Q: What does r2SCAN give for CuLaSiN (space group P4/nmm)?
A: The bulk modulus is 131 GPa.